ωB97M-V//ωB97X-D3(BJ) gives gaseous OsOF (name: fluorooxoosmium) (remark: not checked against measurements) a vertical electron affinity of 2.56 eV, an adiabatic electron affinity of 2.61 eV and an anion vertical detachment energy of 2.66 eV.
PBE0-D3(BJ)//ωB97X-D3(BJ) gives gaseous SbI3 (name: antimony triiodide) (remark: not checked against measurements; probably a little low, as the bonds to iodine come out too short) a vertical electron affinity of 1.09 eV and an anion vertical detachment energy of 3.46 eV.
r2SCAN-D4//ωB97X-D3(BJ) predicts that gaseous B2Br4 (name: diboron tetrabromide) (remark: not checked against measurements) has a vertical electron affinity of 0.84 eV, an adiabatic electron affinity of 2.21 eV and an anion vertical detachment energy of 2.59 eV.
B2GP-PLYP-D3(BJ)//ωB97X-D3(BJ) predicts that gaseous Co(PF3)3 (name: tris(trifluorophosphine)cobalt) (remark: not checked against measurements; the double hybrid and the other functionals disagree; spin-contaminated) has a vertical electron affinity of 4.05 eV, an adiabatic electron affinity of 5.00 eV and an anion vertical detachment energy of 5.77 eV.